Simulation summary

Compound	System	Theory	Remark	Vertical position of the middle anion relative to the mean of the two metal heights (positive up) at s = 4.93 Å [Å]
Al₂SeTe₂ quintuple layer of α-In₂Se₃ type (Te-Al-Te-Al-Se from the top)	uniform switching at fixed lattice from fourfold-below, sixfold-above, s = path length summed over all atoms, polar form having its fourfold metal below	r2SCAN+rVV10	not checked against measurements	-0.40